First-principles data

am-InGaZnO4, Zn atom (bonded to 4 O; to 5 O without the defect; 2.48 Å from the defect) at an O vacancy (charge 0; the missing O was bonded to 3 In and 1 Zn; nearest metals In at 1.5 Å, In at 2.0 Å, In at 2.4 Å, Zn at 2.5 Å and Zn at 3.1 Å) by HSE06 on r2SCAN geometries (remark: such values missed their lab check; a learned potential made the glass) => ⁶⁷Zn NMR quadrupolar coupling parameter C_Q 23.3 MHz